Calculated properties

r²SCAN+rVV10 gives a Cl atom (bonded to Mo, and to Si of the surface) of intact adsorbed MoO2Cl2 on bare Si(100), with buckled dimers (p(2×2)) (coverage 0.85 per nm²) (remark: at best metastable, as a reacted form is lower) an internuclear distance of the chlorine-molybdenum bond of 2.54 Å, a Cl–Si bond length to the surface of 2.27 Å and a z coordinate relative to the highest non-hydrogen atom of the slab without adsorbate of 1.4 Å.